DFT results

Compound	Case	Method	GS spin multiplicity
gaseous RuCl(OH)⁻	anion of: chloro(hydroxo)ruthenium	ωB97M-V//ωB97X-D3(BJ)	4